Computed values

orthorhombic Sn5CdO6 in Pmm2, (001)-plane biaxial strain: -1% by DFT (LDA) -> density of states within about 0.4 eV of the Fermi level 0.133 states/eV per atom
Pt3RuSiGe3 in Pm by DFT (r2SCAN) -> volume 15.7 Å³ per atom